We ran DFT (LDA) on CeTeCl (P4/nmm, #129) and found that its net magnetic moment μ is 0.33 μ_B/atom.